Q: What does r2SCAN meta-GGA give for BaNb7O9 in P4/mmm?
A: The unscreened intraband plasma energy is 2.96 eV, the minimum unscreened plasma energy over polarizations is 1.54 eV, the energy of the lowest-lying plasmon is 13.33 eV, the solar absorptance of an opaque sample is 53 %, the daylight transmission at 10 nm thickness is 33 % and the spectral width of the hyperbolic regime is 0.01 eV.

Q: What does r²SCAN+rVV10 give for C₆H₁₂CuN₄OS₂ in Cc, no. 9?
A: The m_h at 4° to [001] is 18 m_e, the m_h* (4° from a*) is 28 m_e and the hole effective mass along [010] is 36 m_e.

Q: What does r2SCAN meta-GGA give for Mg₂Mn₃S₈V in C2/m, no. 12?
A: The hull distance is 54 meV atom⁻¹, the cohesion energy is 4.10 eV per atom and the ρ_calc is 3.18 g/cc.

Task: estimate the r2SCAN meta-GGA result for Nb₅Ru₆Sb in Immm, no. 71.
Answer: interband ε_2 at 3 eV 31 and interband ε_2 at 5 eV 14